First-principles data

r²SCAN predicts that Ti₆Co₅Pt (Immm, No. 71) has a mean atomic volume of 13.8 Å³ per atom.

r²SCAN gives Ca₃Zn₂Sn₄ (C2/m, No. 12) a mean atomic volume of 25.7 Å³ per atom.

r²SCAN gives TiFeAl₂ (P4/mmm, No. 123) a mean atomic volume of 14.4 Å³ per atom.

r²SCAN predicts that CeTaO4Br (C2/m) has a mean atomic volume of 18.4 Å³ per atom.